DFT results

compound	case	theory	remark	log10(k1/s⁻¹), forward step, T = 200 °C	log10(k1/s⁻¹), forward step, T = 300 °C	log10(k1/s⁻¹), forward step, T = 400 °C	log10 of the reverse rate constant in s⁻¹ at 300 °C, per site at unit coverages
*CH2CCH → *CH2CC + *H over Mo(111)	-	harmonic transition-state theory on optB88-vdW//rev-vdW-DF2	the same calculation in rev-vdW-DF2 missed its lab check on barriers	8.4	9.3	9.9	5.1
the reaction CH3C(CH2)CHC(CH3)CH2O* → dmpd* + O* on Ru(0001)	dmpd: 2,4-dimethylpentadienyl	harmonic transition-state theory on RPBE//rev-vdW-DF2	-	7.0	8.2	9.0	-2.5